First-principles data

r2SCAN ΔSCF predicts that a Ga atom (with a share of the trapped electrons; neighbours O at 1.89, 1.93 and 1.96 Å; nearest metal In at 2.77 Å; 1.69 Å from the defect) at an O vacancy with one H 3.2 Å away (charge -1; as H on metal; the missing O was bonded to 3 In and 1 Ga; the metals nearest to the vacant site are Ga at 1.7 Å, In at 1.8 Å, In at 2.5 Å, Ga at 3.6 Å and Ga at 3.7 Å) in amorphous InGaO_x (In/Ga = 1/1) (remark: not checked against measurements; a learned potential made the glass; metals trap two of the electrons, and in HSE06 such forms are almost never as stable as charge +1; without the cell's charged background, about 0.2 eV higher per unit of positive charge) has a Ga 2p core-level binding energy shift relative to the Ga average in the defect-free film of -0.47 eV. HSE06 hybrid DFT gives a Rh_Zn center in zinc telluride a no-phonon line energy for electron trapping by the defect in charge state 0 of 1.18 eV, a relaxation energy E_rel (electron capture, initial charge 0) of 0.26 eV, an average vibrational quantum for electron capture by a centre of charge 0 of 14 meV, a lower limit of the Huang-Rhys parameter for electron capture at q = 0 of 18.2, a classical electron capture barrier ΔEb (initial charge 0) of 0.82 eV and a PL band maximum ħω_max for radiative capture of a CBM electron in charge state 0 of 0.92 eV.